DFT results

anatase TiO₂ (No. 141), complex formed by Mg replacing Ti and F replacing O, charge 0, spin 1/2, about C2v symmetry, nucleus: Ti with 6 O at 1.84 to 2.07 Å, 2.07 Å from the atom with the most spin, mean of 2 alike | HSE06 hybrid DFT (remark: this charge is never the stable one) | isotropic HFCC of titanium-47 3.34 MHz | axial component of the ⁴⁷Ti hyperfine tensor, (A∥ − a_iso)/2 -0.18 MHz | ⁴⁷Ti quadrupolar coupling constant 16.9 MHz | EFG asymmetry parameter η 0.52 | net spin within the atom's Voronoi cell -0.022 electrons | integrated s spin density inside the atomic PAW sphere -0.001 electrons